Simulation summary

Compound  Symmetry  System  Functional  Remark  Result
tetragonal barium copper sulfide fluoride (BaCuSF)  P4/nmm, No. 129  (100) facet, 16.1 Å thick film  PBEsol  -  ionization energy 3.33 eV
tetragonal BaGe₃  I4/mmm, No. 139  neutral interstitial N (Nᵢ), periodic cell with 32 atoms  SG4  doubtful  density of states within about 0.4 eV of the Fermi energy 0.364 states/eV per atom
tetragonal PtCuAl₆  P4/mmm, No. 123  -  r²SCAN  -  density of states within about 0.4 eV of the Fermi energy 0.336 states/eV per atom
orthorhombic ordered Sn₁.₅Ge₂.₅C (100)  Imm2, No. 44  7.7 Å thick film  PET-OMAD-S (machine-learned potential)  -  surface energy per unit area 0.74 J/m^2
orthorhombic YSc₄AlN₆  Pmmm, No. 47  -  AM05  -  calculated HOMO-LUMO energy gap ΔEHL 0.074 eV
orthorhombic ordered ZrBr₂.₅Cl₀.₅  Amm2, No. 38  neutral Zr vacancy (V_Zr), periodic cell with 32 atoms  r²SCAN+D3(BJ)  -  average displacement of first-nearest-neighbor atoms away from the defect site -0.061 angstrom; largest atomic shift in the host crystal 0.447 angstrom
B2 NiMn  Pm-3m  Bi substituting for Ni, 1 in 16  BEEF-vdW  -  density of states within about 0.4 eV of the Fermi energy 0.728 states/eV per atom; DOS spin polarization near EF -46.41 %; net spin magnetisation per cell 68.98 Bohr magnetons; largest local spin magnetic moment μ_spin 3.616 Bohr magnetons
cubic CaZnSn  F-43m, No. 216  -  PBEsol  -  lowest Γ-point phonon frequency excluding acoustic modes (imaginary reported as negative) 154.2 cm-1
monoclinic Mn₄CuO₈  C2/m, No. 12  -  PBEsol  -  separation of the closest pair of atoms 1.873 angstrom
tetragonal ordered Zr₃In₀.₇₅Ga₀.₂₅  P4/mmm, No. 123  neutral Zr vacancy (V_Zr) (site 2 of 5), periodic cell with 32 atoms  r²SCAN  -  average displacement of first-nearest-neighbor atoms away from the defect site -0.106 angstrom; largest atomic shift in the host crystal 0.198 angstrom
monoclinic Ag₉Cu (110)  C2/m, No. 12  11.2 Å thick film  r²SCAN  -  avg. NN distance rNN 2.762 angstrom; slab thickness between the outermost nuclei 10.67 angstrom; separation of the closest pair of atoms 2.656 angstrom
trigonal Li₂SrSe₂ (11-20)  P-3m1, No. 164  10.7 Å thick film  HSE06  -  calculated energy gap 3.54 eV